First-principles data

orthorhombic antipolar ZrO$_2$ (space group No. 61, Pbca) containing lithium on 6.25% of its cation sites and charge-balancing oxygen vacancies on 4.69% of its O sites, fully relaxed Zr$_{30}$Li$_2$O$_{61}$ supercell, one special quasi-random structure / HSE06 on r2SCAN+rVV10 geometries (remark: not checked against measurements) / E − E$_{mono}$: 59.8 meV per formula unit